Simulation summary

At the MACE-MPA-0 (machine-learned potential) level, CsCaSbCl6 in P312 (+0.5% biaxial strain in the (0001) plane) shows an energy relative to the unstrained cell of 0.155 meV/atom and a mean in-plane stress, positive in tension of 0.127 GPa.

At the CHGNet 0.3.0 (machine-learned potential) level, Al4GaIr5 in P4/mmm, #123 ([110], [001] shear strain component = +3%) shows an energy relative to the unstrained cell of 2.733 meV/atom and a shear stress of 1.998 GPa.

At the PBEsol level, As2GaIn3Sb2 in Fmm2, #42 (biaxial ε∥ = -1.5%, (001) plane) shows an energy relative to the unstrained cell of 3.523 meV/atom and a mean in-plane stress, positive in tension of -1.154 GPa.

According to SevenNet-l3i5 (machine-learned potential), AsSc4Se3 in Cmmm, #65 ([010] axis strained uniaxially by +1.5%) has an energy relative to the unstrained cell of 1.789 meV/atom and a uniaxial stress, positive in tension of 1.820 GPa.

According to rVV10, C3H5N9 in P-1, #2 (biaxial ε∥ = -3%, (001) plane) has an energy relative to the unstrained cell of 3.169 meV/atom and a mean in-plane stress, positive in tension of -1.877 GPa.

At the PET-OMAD-S (machine-learned potential) level, CuMgRbTe2 in I-4m2, #119 ([110] axis strained uniaxially by +3%) shows an energy relative to the unstrained cell of 2.145 meV/atom and a uniaxial stress, positive in tension of 0.757 GPa.

According to r2SCAN, O4SnSr2 in P4_2/ncm, #138 (under biaxial strain of +3.6% in the (001) plane, other dimensions fixed) has an energy relative to the unstrained cell of 27.22 meV/atom and a mean in-plane stress, positive in tension of 7.694 GPa.

According to CHGNet 0.3.0 (machine-learned potential), YNiCuZn in R3m (+1% uniaxial strain along [11-20]) has an energy relative to the unstrained cell of 0.305 meV/atom and a uniaxial stress, positive in tension of 0.596 GPa.

According to r2SCAN+D3(BJ), C6H2F4O2 in P2_1/c, #14 (biaxial ε∥ = +1%, (010) plane) has an energy relative to the unstrained cell of 0.230 meV/atom and a mean in-plane stress, positive in tension of 0.335 GPa.

At the PBEsol level, S3SeSn4 in Pm, #6 (biaxial ε∥ = -1.2%, (010) plane) shows an energy relative to the unstrained cell of 1.571 meV/atom and a mean in-plane stress, positive in tension of -0.857 GPa.

At the PET-OMat-S+D3(BJ) (machine-learned potential) level, Ag3PS4 in Pmn21 (-1.2% uniaxial strain along [010]) shows an energy relative to the unstrained cell of 0.558 meV/atom and a uniaxial stress, positive in tension of -0.698 GPa.

According to r2SCAN, Cd4HgTe6Zn in P3m1, #156 ([0001] axis strained uniaxially by +2%) has an energy relative to the unstrained cell of 2.454 meV/atom and a uniaxial stress, positive in tension of 1.212 GPa.